Relaxed structures from a DFT study of Ga on Si's site next to Ga on Si's site in SiC (P63mc)

They can include metastable forms and reference structures, such as a clean host or a free molecule. Learned potentials proposed many of the starting structures, and made any amorphous part.

A periodic cell (C200Ga2Si198, charge -1, net moment 1 μB), relaxed in DD-r2SCAN (15.1% exact exchange):
400
Lattice="15.3472 0 0 -7.6736 13.291 0 0 0 20.0951" pbc="T T T"
Si 0 0 0
Si 6.139 0.001 -0.002
Si -1.535 2.658 -0.002
Si 1.535 2.658 0
Si 4.605 2.659 -0.002
Si 7.673 2.659 -0.001
Si 3.069 5.316 0.001
Si 6.138 5.317 0.001
Si 9.206 5.317 0
Si -4.606 7.975 -0.001
Si 4.604 7.975 0.001
Si 7.673 7.975 0.001
Si -6.139 10.632 -0.002
Si -3.07 10.633 -0.002
Si 6.139 10.633 0.001
C 0.002 -0.001 1.88
C 6.14 0 1.88
C 9.206 0.001 1.877
C -1.536 2.659 1.878
C 1.536 2.657 1.88
C 4.606 2.659 1.879
C 7.672 2.659 1.881
C 10.738 2.661 1.875
C 0.002 5.319 1.876
C 3.069 5.316 1.883
C 6.138 5.317 1.884
C 9.206 5.318 1.883
C 12.273 5.32 1.875
C -4.606 7.975 1.881
C -1.537 7.976 1.877
C 1.536 7.976 1.878
C 4.604 7.975 1.884
C 7.672 7.975 1.884
C -6.138 10.63 1.879
C -3.069 10.632 1.88
C 0 10.633 1.88
C 3.069 10.631 1.878
C 6.139 10.634 1.883
C -4.6 13.289 1.874
C 4.603 13.288 1.876
Si 0.001 1.771 2.515
Si 3.073 1.768 2.507
Si 6.139 1.772 2.511
Si 9.207 1.772 2.51
Si 12.271 1.771 2.5
Si -1.537 4.437 2.499
Si 1.534 4.428 2.515
Si 4.603 4.429 2.514
Si 7.672 4.431 2.513
Si 10.741 4.431 2.51
Si -3.07 7.09 2.51
Si 0 7.093 2.504
Si 3.069 7.088 2.513
Si 6.138 7.089 2.514
Si 9.207 7.09 2.513
Si -4.604 9.747 2.511
Si -1.535 9.747 2.51
Si 1.535 9.747 2.51
Si 4.604 9.748 2.513
Si 7.674 9.749 2.514
Si -6.134 12.403 2.507
Si -3.068 12.404 2.509
Si 0 12.405 2.51
Si 3.066 12.403 2.504
Si 6.14 12.407 2.515
C -0.001 1.773 4.398
C 3.08 1.764 4.385
C 6.141 1.771 4.399
C 9.204 1.772 4.398
C 12.26 1.768 4.376
C -1.54 4.447 4.376
C 1.532 4.427 4.401
C 4.603 4.429 4.402
C 7.671 4.431 4.402
C 10.739 4.432 4.4
C -3.071 7.092 4.398
C -0.001 7.1 4.384
C 3.069 7.087 4.402
C 6.138 7.089 4.403
C 9.207 7.09 4.402
C -4.602 9.746 4.399
C -1.534 9.748 4.398
C 1.535 9.747 4.398
C 4.605 9.748 4.402
C 7.674 9.749 4.402
C -6.126 12.4 4.385
C -3.063 12.401 4.396
C 0 12.404 4.398
C 3.06 12.4 4.384
C 6.14 12.409 4.401
Si 9.207 -0.001 5.021
Si 12.268 0 5.014
Si 1.545 2.646 5.028
Si 4.604 2.653 5.023
Si 7.672 2.658 5.024
Si 10.739 2.658 5.022
Si 13.796 2.668 4.985
Si -3.071 5.32 5.022
Si -0.005 5.325 5.014
Si 3.063 5.312 5.026
Si 6.135 5.316 5.025
Si 9.206 5.318 5.025
Si -4.605 7.976 5.024
Si -1.534 7.976 5.021
Si 1.533 7.974 5.02
Si 4.602 7.976 5.025
Si 7.672 7.978 5.025
Si -6.134 10.635 5.023
Si -3.067 10.632 5.022
Si 0.001 10.632 5.021
Si 3.069 10.635 5.02
Si 6.14 10.64 5.026
Si -7.658 13.288 5.028
Si -4.596 13.287 5.021
Si -1.533 13.289 5.022
C 13.687 2.731 6.805
C 9.192 0.001 6.905
C 1.624 2.595 6.872
C 4.624 2.655 6.907
C 7.669 2.66 6.907
C 10.713 2.662 6.906
C 3.065 5.31 6.91
C 6.135 5.318 6.908
C 9.2 5.321 6.909
C 12.259 5.34 6.906
C -0.02 5.412 6.862
C -1.544 7.989 6.905
C 1.535 7.981 6.905
C 4.604 7.975 6.908
C 7.671 7.977 6.908
C 10.74 7.978 6.907
C -6.126 10.618 6.907
C -3.063 10.628 6.906
C 0.001 10.632 6.905
C 3.064 10.629 6.905
C 6.143 10.64 6.91
C -7.574 13.245 6.872
C -4.567 13.27 6.905
C -1.528 13.288 6.906
C 4.512 13.26 6.862
Si 1.571 0.865 7.524
Si 4.615 0.881 7.533
Si 7.67 0.887 7.535
Si 10.73 0.887 7.532
Si 3.075 3.523 7.53
Si 6.14 3.544 7.536
Si 9.196 3.548 7.537
Si 12.243 3.564 7.532
Si -1.542 6.213 7.532
Si 1.528 6.198 7.535
Si 4.597 6.2 7.536
Si 7.667 6.206 7.536
Si 10.734 6.212 7.537
Si -3.072 8.864 7.535
Si -0.003 8.861 7.534
Si 3.07 8.86 7.537
Si 6.138 8.868 7.536
Si 9.209 8.86 7.536
Si -4.594 11.512 7.533
Si -1.532 11.518 7.534
Si 1.533 11.521 7.534
Si 4.604 11.527 7.535
Si 7.695 11.525 7.53
Ga 13.848 0.876 7.567
Ga 0.027 3.519 7.567
C 1.54 0.883 9.428
C 4.608 0.884 9.427
C 7.674 0.887 9.427
C 10.743 0.887 9.427
C 3.068 3.54 9.428
C 6.138 3.545 9.428
C 9.205 3.546 9.428
C 12.276 3.545 9.428
C -1.536 6.202 9.427
C 1.529 6.199 9.428
C 4.601 6.203 9.427
C 7.67 6.205 9.427
C 10.739 6.205 9.428
C -3.07 8.86 9.427
C -0.001 8.86 9.426
C 3.068 8.861 9.427
C 6.137 8.864 9.427
C 9.207 8.861 9.428
C -4.601 11.517 9.427
C -1.533 11.518 9.426
C 1.535 11.52 9.426
C 4.605 11.526 9.428
C 7.677 11.523 9.428
C 13.817 0.891 9.543
C -0.002 3.538 9.543
Si 3.068 0.001 10.047
Si 6.139 0 10.046
Si 9.212 0.002 10.046
Si 4.6 2.657 10.046
Si 7.672 2.659 10.047
Si 10.745 2.659 10.046
Si -3.069 5.314 10.046
Si 3.064 5.31 10.043
Si 6.136 5.317 10.046
Si 9.206 5.318 10.047
Si -4.606 7.976 10.047
Si -1.535 7.971 10.046
Si 1.532 7.97 10.045
Si 4.603 7.975 10.046
Si 7.672 7.977 10.046
Si -6.14 10.637 10.046
Si -3.069 10.632 10.046
Si 0.001 10.632 10.045
Si 3.072 10.637 10.045
Si 6.141 10.641 10.043
Si 0.001 0.008 10.066
Si 12.286 0.011 10.065
Si -1.533 2.657 10.087
Si 1.528 2.654 10.066
Si -0.005 5.304 10.065
C 6.14 -0.001 11.933
C 9.207 0 11.934
C 4.605 2.657 11.934
C 7.673 2.658 11.933
C 10.741 2.658 11.935
C -3.07 5.318 11.935
C 3.068 5.315 11.932
C 6.137 5.317 11.932
C 9.207 5.317 11.933
C -4.604 7.975 11.933
C -1.535 7.976 11.934
C 1.534 7.975 11.932
C 4.603 7.975 11.932
C 7.673 7.976 11.932
C -6.137 10.633 11.934
C -3.068 10.632 11.933
C 0 10.633 11.932
C 3.069 10.633 11.932
C 6.139 10.635 11.932
C -4.6 13.289 11.936
C 1.544 2.651 11.955
C 13.801 2.665 11.973
C -0.002 5.327 11.953
C -7.663 13.287 11.955
C 4.594 13.287 11.953
Si -0.001 1.773 12.572
Si 3.072 1.769 12.569
Si 6.139 1.772 12.559
Si 9.208 1.772 12.56
Si 12.274 1.771 12.575
Si -1.536 4.434 12.575
Si 1.532 4.428 12.565
Si 4.602 4.429 12.558
Si 7.672 4.431 12.559
Si 10.743 4.43 12.56
Si -3.07 7.089 12.56
Si 0 7.091 12.567
Si 3.068 7.087 12.558
Si 6.138 7.089 12.558
Si 9.208 7.09 12.559
Si -4.604 9.747 12.559
Si -1.535 9.746 12.559
Si 1.536 9.746 12.558
Si 4.605 9.749 12.558
Si 7.674 9.749 12.558
Si -6.135 12.405 12.569
Si -3.069 12.405 12.56
Si 0 12.405 12.559
Si 3.067 12.404 12.567
Si 6.14 12.408 12.565
C 7.673 4.431 14.45
C 6.138 7.089 14.45
C 0 1.772 14.463
C 3.073 1.77 14.459
C 6.139 1.772 14.451
C 9.207 1.772 14.452
C 12.273 1.771 14.464
C -1.536 4.435 14.464
C 1.535 4.431 14.457
C 4.604 4.43 14.451
C 10.742 4.431 14.452
C -3.07 7.09 14.452
C 0 7.093 14.457
C 3.069 7.089 14.45
C 9.208 7.089 14.45
C -4.604 9.747 14.451
C -1.535 9.747 14.45
C 1.535 9.747 14.45
C 4.604 9.747 14.45
C 7.674 9.747 14.451
C -6.135 12.403 14.459
C -3.068 12.404 14.452
C 0 12.405 14.45
C 3.066 12.403 14.457
C 6.138 12.405 14.457
Si 0.001 -0.001 15.074
Si 3.072 -0.001 15.075
Si 6.139 0 15.07
Si 9.207 0 15.072
Si 12.276 -0.001 15.075
Si -1.536 2.659 15.075
Si 1.536 2.658 15.074
Si 4.605 2.658 15.073
Si 7.673 2.658 15.07
Si 10.741 2.659 15.074
Si -3.071 5.318 15.074
Si 0 5.319 15.075
Si 3.069 5.316 15.071
Si 6.138 5.317 15.07
Si 9.208 5.317 15.07
Si -4.604 7.975 15.07
Si -1.535 7.976 15.072
Si 1.535 7.976 15.072
Si 4.604 7.975 15.069
Si 7.673 7.975 15.07
Si -6.138 10.632 15.073
Si -3.069 10.633 15.07
Si 0 10.633 15.069
Si 3.069 10.632 15.072
Si 6.139 10.633 15.071
C 0 -0.001 16.958
C 3.071 -0.001 16.958
C 6.139 0 16.954
C 9.207 0.001 16.956
C 12.277 -0.001 16.958
C -1.535 2.659 16.959
C 1.536 2.658 16.958
C 4.605 2.659 16.956
C 7.673 2.659 16.954
C 10.741 2.66 16.958
C -3.072 5.318 16.958
C 0.001 5.318 16.958
C 3.07 5.317 16.956
C 6.138 5.317 16.954
C 9.207 5.317 16.954
C -4.605 7.975 16.954
C -1.536 7.975 16.956
C 1.536 7.975 16.956
C 4.604 7.975 16.954
C 7.673 7.975 16.954
C -6.139 10.632 16.956
C -3.069 10.633 16.954
C 0 10.633 16.954
C 3.069 10.632 16.956
C 6.139 10.632 16.956
Si 1.535 0.886 17.585
Si 4.605 0.887 17.584
Si 7.673 0.887 17.583
Si 10.742 0.886 17.584
Si 13.813 0.886 17.585
Si 0 3.544 17.585
Si 3.07 3.545 17.585
Si 6.139 3.545 17.583
Si 9.207 3.546 17.583
Si 12.277 3.545 17.584
Si -1.535 6.203 17.584
Si 1.536 6.203 17.584
Si 4.604 6.203 17.584
Si 7.673 6.203 17.583
Si 10.741 6.203 17.583
Si -3.071 8.861 17.583
Si 0 8.861 17.583
Si 3.07 8.86 17.583
Si 6.138 8.861 17.584
Si 9.207 8.86 17.583
Si -4.604 11.518 17.584
Si -1.535 11.519 17.582
Si 1.535 11.519 17.583
Si 4.604 11.518 17.584
Si 7.673 11.518 17.585
C 1.535 0.886 19.473
C 4.605 0.887 19.471
C 7.673 0.887 19.471
C 10.742 0.887 19.472
C 13.813 0.886 19.473
C 0 3.544 19.472
C 3.07 3.545 19.473
C 6.139 3.546 19.472
C 9.206 3.546 19.471
C 12.277 3.545 19.472
C -1.535 6.203 19.472
C 1.536 6.203 19.472
C 4.604 6.203 19.474
C 7.672 6.203 19.473
C 10.74 6.204 19.471
C -3.071 8.861 19.471
C 0 8.861 19.472
C 3.07 8.86 19.471
C 6.138 8.861 19.474
C 9.207 8.86 19.472
C -4.604 11.518 19.471
C -1.535 11.519 19.472
C 1.535 11.519 19.472
C 4.604 11.517 19.472
C 7.673 11.518 19.473
Si 3.071 -0.001 20.091
Si 9.207 0.001 20.092
Si 12.278 -0.001 20.092
Si 10.741 2.66 20.091
Si 0.001 5.317 20.092
Si 12.275 5.318 20.091
Si -1.536 7.975 20.092
Si 1.536 7.975 20.092
Si 0 10.633 20.093
Si 3.07 10.632 20.092

A periodic cell (C200Ga2Si198, charge -2), relaxed in DD-r2SCAN (15.1% exact exchange):
400
Lattice="15.3472 0 0 -7.6736 13.291 0 0 0 20.0951" pbc="T T T"
Si -0.001 0.001 0.005
Si 3.069 0 -0.002
Si 6.138 0.001 -0.001
Si 9.208 0.001 -0.001
Si 12.278 -0.001 0.002
Si -1.535 2.658 0.005
Si 1.534 2.658 0.005
Si 4.604 2.659 0
Si 7.673 2.659 0.001
Si 10.742 2.659 0.001
Si -3.071 5.317 0.001
Si 0.001 5.317 0.002
Si 3.069 5.316 0.003
Si 6.138 5.317 0.002
Si 9.208 5.317 0.002
Si -4.605 7.974 0.001
Si -1.536 7.975 -0.001
Si 1.536 7.975 -0.001
Si 4.604 7.975 0.002
Si 7.673 7.975 0.002
Si -6.14 10.632 0
Si -3.07 10.633 -0.001
Si 0 10.633 -0.001
Si 3.07 10.632 -0.001
Si 6.139 10.633 0.003
C 0.001 0 1.882
C 6.139 0.001 1.879
C 9.205 0.001 1.876
C -1.536 2.659 1.882
C 1.535 2.658 1.882
C 4.606 2.659 1.879
C 7.673 2.659 1.882
C 10.74 2.659 1.878
C -3.072 5.318 1.878
C 0.002 5.319 1.877
C 3.069 5.317 1.883
C 6.138 5.317 1.884
C 9.208 5.317 1.883
C -4.605 7.975 1.882
C -1.537 7.977 1.876
C 1.537 7.976 1.877
C 4.604 7.975 1.883
C 7.673 7.975 1.884
C -6.139 10.631 1.879
C -3.07 10.633 1.879
C 0 10.633 1.879
C 3.069 10.63 1.877
C 6.139 10.633 1.883
C -4.602 13.29 1.874
C 4.603 13.288 1.877
Si -0.001 1.773 2.526
Si 3.072 1.77 2.511
Si 6.139 1.773 2.513
Si 9.209 1.772 2.514
Si 12.274 1.769 2.515
Si -1.534 4.435 2.515
Si 1.532 4.429 2.521
Si 4.602 4.43 2.516
Si 7.674 4.43 2.515
Si 10.745 4.429 2.516
Si -3.069 7.088 2.514
Si 0 7.093 2.509
Si 3.068 7.088 2.516
Si 6.138 7.089 2.516
Si 9.208 7.089 2.515
Si -4.605 9.747 2.513
Si -1.535 9.747 2.511
Si 1.535 9.747 2.512
Si 4.604 9.748 2.516
Si 7.673 9.749 2.516
Si -6.136 12.404 2.511
Si -3.07 12.405 2.511
Si 0 12.405 2.511
Si 3.066 12.403 2.509
Si 6.139 12.408 2.521
C -0.001 1.773 4.403
C 3.08 1.766 4.386
C 6.141 1.772 4.399
C 9.205 1.771 4.399
C 12.266 1.765 4.384
C -1.534 4.444 4.384
C 1.533 4.43 4.403
C 4.604 4.43 4.402
C 7.673 4.431 4.403
C 10.743 4.43 4.402
C -3.07 7.092 4.399
C 0 7.104 4.383
C 3.069 7.089 4.402
C 6.138 7.089 4.403
C 9.208 7.089 4.403
C -4.603 9.745 4.399
C -1.536 9.75 4.397
C 1.533 9.748 4.397
C 4.603 9.747 4.402
C 7.674 9.747 4.402
C -6.128 12.399 4.386
C -3.065 12.402 4.396
C -0.003 12.404 4.397
C 3.057 12.397 4.383
C 6.138 12.407 4.403
Si 0.012 0 5.037
Si 6.139 -0.001 5.023
Si 1.541 2.648 5.037
Si 4.603 2.654 5.026
Si 7.675 2.656 5.026
Si 10.747 2.653 5.029
Si 13.798 2.667 5.037
Si -3.063 5.316 5.029
Si -0.003 5.332 5.032
Si 3.062 5.313 5.03
Si 6.137 5.315 5.026
Si 9.211 5.315 5.027
Si -4.602 7.975 5.026
Si -1.533 7.977 5.023
Si 1.531 7.977 5.025
Si 4.601 7.976 5.027
Si 7.673 7.977 5.026
Si -6.136 10.636 5.026
Si -3.068 10.633 5.023
Si -0.001 10.633 5.021
Si 3.065 10.635 5.025
Si 6.138 10.641 5.03
Si -4.6 13.289 5.024
Si 1.533 13.288 5.023
Si 4.589 13.286 5.032
C 13.721 2.711 6.835
C 6.141 -0.001 6.906
C 1.624 2.604 6.875
C 4.624 2.658 6.908
C 7.672 2.66 6.908
C 10.722 2.657 6.909
C -3.079 5.336 6.909
C 3.068 5.316 6.91
C 6.138 5.317 6.909
C 9.205 5.318 6.909
C 0.004 5.435 6.87
C -4.606 7.976 6.908
C -1.544 7.994 6.905
C 1.543 7.991 6.907
C 4.605 7.974 6.909
C 7.673 7.975 6.909
C -6.129 10.616 6.908
C -3.067 10.632 6.906
C -0.002 10.634 6.905
C 3.06 10.617 6.907
C 6.139 10.635 6.91
C -7.581 13.241 6.875
C 4.504 13.228 6.87
C -4.574 13.274 6.906
C 1.513 13.29 6.906
Si 1.553 0.875 7.518
Si 4.609 0.884 7.531
Si 7.67 0.885 7.532
Si 10.739 0.873 7.524
Ga 13.802 0.889 7.534
Si 3.067 3.527 7.526
Si 6.142 3.543 7.534
Si 9.208 3.54 7.534
Si 12.282 3.542 7.517
Ga -0.008 3.551 7.534
Si -1.525 6.213 7.524
Si 1.522 6.214 7.525
Si 4.598 6.2 7.534
Si 7.673 6.203 7.535
Si 10.747 6.205 7.534
Si -3.07 8.865 7.532
Si 0 8.862 7.53
Si 3.066 8.863 7.533
Si 6.138 8.868 7.534
Si 9.211 8.859 7.534
Si -4.6 11.516 7.531
Si -1.535 11.519 7.532
Si 1.534 11.519 7.53
Si 4.587 11.524 7.525
Si 7.688 11.53 7.526
C 1.536 0.885 9.427
C 4.605 0.886 9.426
C 7.673 0.886 9.427
C 10.743 0.884 9.426
C 3.068 3.542 9.427
C 6.139 3.544 9.427
C 9.207 3.544 9.428
C 12.279 3.543 9.426
C -1.533 6.204 9.426
C 1.532 6.203 9.426
C 4.603 6.203 9.427
C 7.673 6.203 9.427
C 10.742 6.204 9.428
C -3.07 8.861 9.427
C -0.001 8.862 9.425
C 3.069 8.861 9.428
C 6.138 8.862 9.427
C 9.208 8.861 9.427
C -4.603 11.518 9.426
C -1.535 11.519 9.425
C 1.534 11.519 9.425
C 4.602 11.521 9.426
C 7.675 11.521 9.427
C 13.812 0.889 9.541
C -0.002 3.544 9.541
Si 3.062 0.005 10.042
Si 6.138 0.001 10.044
Si 9.214 0.002 10.042
Si 4.598 2.659 10.042
Si 7.675 2.659 10.044
Si 10.753 2.657 10.038
Si -3.063 5.309 10.038
Si 3.062 5.312 10.038
Si 6.137 5.316 10.043
Si 9.21 5.315 10.043
Si -4.604 7.974 10.044
Si -1.534 7.969 10.042
Si 1.533 7.97 10.043
Si 4.603 7.975 10.043
Si 7.673 7.977 10.043
Si -6.143 10.638 10.042
Si -3.071 10.633 10.044
Si 0.001 10.632 10.042
Si 3.073 10.636 10.043
Si 6.139 10.641 10.038
Si 12.289 0.009 10.057
Si 15.339 0.011 10.055
Si -1.527 2.654 10.074
Si 1.521 2.66 10.055
Si -0.002 5.302 10.057
C 6.139 0 11.932
C 9.207 -0.001 11.933
C 4.605 2.657 11.933
C 7.673 2.658 11.932
C 10.742 2.657 11.933
C -3.069 5.318 11.933
C 3.068 5.316 11.931
C 6.138 5.317 11.932
C 9.208 5.316 11.932
C -4.604 7.975 11.932
C -1.535 7.977 11.933
C 1.534 7.976 11.933
C 4.603 7.975 11.932
C 7.673 7.975 11.932
C -6.138 10.633 11.933
C -3.069 10.633 11.932
C 0 10.633 11.931
C 3.067 10.633 11.933
C 6.138 10.634 11.931
C -4.602 13.29 11.935
C 1.544 2.652 11.952
C 13.803 2.664 11.971
C -0.001 5.329 11.953
C -7.664 13.286 11.952
C 4.593 13.285 11.953
Si -0.002 1.773 12.566
Si 3.069 1.77 12.565
Si 6.138 1.773 12.556
Si 9.21 1.772 12.556
Si 12.277 1.77 12.569
Si -1.534 4.432 12.569
Si 1.531 4.428 12.561
Si 4.601 4.43 12.556
Si 7.674 4.43 12.556
Si 10.746 4.429 12.556
Si -3.069 7.087 12.556
Si 0 7.091 12.565
Si 3.068 7.087 12.556
Si 6.138 7.089 12.556
Si 9.208 7.089 12.556
Si -4.605 9.747 12.556
Si -1.535 9.746 12.556
Si 1.535 9.746 12.556
Si 4.604 9.749 12.556
Si 7.673 9.75 12.556
Si -6.137 12.406 12.565
Si -3.07 12.406 12.557
Si 0 12.406 12.556
Si 3.068 12.404 12.565
Si 6.139 12.409 12.561
C 7.673 4.431 14.449
C 6.139 7.089 14.449
C 9.208 7.089 14.449
C -1.535 9.748 14.45
C -0.001 12.405 14.45
C 0.001 1.772 14.461
C 3.073 1.77 14.458
C 6.139 1.772 14.45
C 9.207 1.772 14.451
C 12.273 1.771 14.463
C -1.536 4.435 14.463
C 1.535 4.431 14.456
C 4.604 4.43 14.45
C 10.743 4.43 14.451
C -3.07 7.09 14.451
C 0 7.093 14.457
C 3.069 7.089 14.45
C -4.604 9.747 14.45
C 1.534 9.747 14.451
C 4.604 9.747 14.45
C 7.674 9.747 14.45
C -6.135 12.403 14.458
C -3.069 12.405 14.451
C 3.065 12.403 14.457
C 6.138 12.405 14.456
Si 0.001 0 15.073
Si 3.071 -0.001 15.074
Si 6.139 0 15.069
Si 9.207 0 15.071
Si 12.276 -0.001 15.073
Si -1.536 2.659 15.073
Si 1.535 2.658 15.073
Si 4.604 2.658 15.071
Si 7.674 2.658 15.068
Si 10.742 2.658 15.073
Si -3.07 5.317 15.073
Si 0 5.319 15.073
Si 3.068 5.316 15.07
Si 6.138 5.316 15.068
Si 9.209 5.316 15.068
Si -4.604 7.975 15.068
Si -1.535 7.976 15.071
Si 1.534 7.976 15.071
Si 4.603 7.975 15.068
Si 7.673 7.975 15.068
Si -6.138 10.633 15.071
Si -3.069 10.633 15.069
Si 0 10.633 15.069
Si 3.068 10.633 15.071
Si 6.139 10.634 15.07
C 0 -0.001 16.958
C 3.07 0 16.958
C 6.139 0 16.954
C 9.207 0.001 16.956
C 12.277 -0.001 16.958
C -1.535 2.659 16.959
C 1.535 2.659 16.958
C 4.605 2.659 16.956
C 7.673 2.659 16.954
C 10.741 2.659 16.957
C -3.071 5.318 16.957
C 0.001 5.318 16.958
C 3.07 5.317 16.956
C 6.139 5.317 16.954
C 9.207 5.317 16.954
C -4.605 7.975 16.954
C -1.536 7.975 16.956
C 1.536 7.975 16.956
C 4.605 7.974 16.954
C 7.673 7.974 16.954
C -6.139 10.632 16.956
C -3.07 10.633 16.954
C 0 10.633 16.954
C 3.069 10.632 16.956
C 6.139 10.632 16.956
Si 1.534 0.886 17.586
Si 4.604 0.887 17.584
Si 7.673 0.887 17.583
Si 10.743 0.887 17.585
Si 13.812 0.886 17.586
Si 0 3.544 17.586
Si 3.069 3.545 17.585
Si 6.139 3.545 17.584
Si 9.207 3.545 17.584
Si 12.277 3.545 17.586
Si -1.535 6.203 17.585
Si 1.535 6.203 17.585
Si 4.604 6.203 17.584
Si 7.673 6.203 17.583
Si 10.742 6.203 17.584
Si -3.071 8.861 17.583
Si 0 8.861 17.583
Si 3.07 8.86 17.583
Si 6.139 8.861 17.584
Si 9.208 8.86 17.584
Si -4.605 11.518 17.584
Si -1.535 11.519 17.582
Si 1.535 11.519 17.583
Si 4.604 11.518 17.585
Si 7.673 11.519 17.585
C 1.534 0.886 19.474
C 4.605 0.887 19.471
C 7.672 0.887 19.471
C 10.742 0.886 19.472
C 13.812 0.886 19.474
C 0 3.545 19.474
C 3.07 3.545 19.474
C 6.139 3.546 19.472
C 9.207 3.546 19.472
C 12.277 3.545 19.473
C -1.535 6.203 19.472
C 1.536 6.203 19.472
C 4.604 6.203 19.474
C 7.673 6.203 19.473
C 10.741 6.203 19.472
C -3.071 8.861 19.471
C 0 8.861 19.471
C 3.071 8.86 19.471
C 6.139 8.861 19.474
C 9.207 8.86 19.472
C -4.605 11.518 19.471
C -1.535 11.519 19.471
C 1.535 11.519 19.471
C 4.604 11.518 19.472
C 7.673 11.519 19.474
